{"compound": "otherwise H-covered Si(001)-2×1", "system": "band of the Si-Cl stretch of Cl bonded to Si (mixed with the antisymmetric Si-C stretch of C bonded to four Si; 2 modes per cell) at the reacting site after the step SiH2Cl2(g) → SiH2Cl* + Cl* (at the two atoms of one dimer (bare Si and bare C)), 2.4 nm² cell", "method": "r2SCAN+rVV10", "remark": "the product may have lower forms; less sure, as it couples to atoms that were held", "lower end of the band's harmonic frequency range [cm⁻¹]": 512, "harmonic wavenumber of the highest mode in the band [cm⁻¹]": 538, "ν̃_harm (E ⊥ surface) [cm⁻¹]": 522, "band position (harmonic, electric vector parallel to the surface) [cm⁻¹]": 517}
{"compound": "α-cristobalite SiO2(101) with 4.9 single silanols per nm²", "system": "band of the Hf-N stretch of N bonded to two C and Hf (mixed with the rock of CH3 bonded to N; symmetric N-C stretch of CH3 bonded to N; 2 modes per cell) at the reacting site after the step B-O-H* + Hf(NMe2)4 → B-O-Hf(NMe2)3* + HNMe2 (earlier: BCl3 binds at O-H and loses Cl as HCl, then H2O replaces the grafted group's Cl with OH, releasing HCl (twice)), 1.6 nm² cell", "method": "r2SCAN+rVV10", "remark": "such values missed their lab check in r2SCAN+rVV10; the product may have lower forms", "lower end of the band's harmonic frequency range [cm⁻¹]": 537, "harmonic wavenumber of the highest mode in the band [cm⁻¹]": 544}